DFT results

Calculations on fluorite-type SrCl2 (under uniaxial strain of -1.5% in the [111] direction) with DFT (PBE) yield an energy difference ΔE with respect to the unstrained lattice of 0.270 meV per atom and a uniaxial stress (tension positive) of -0.374 GPa.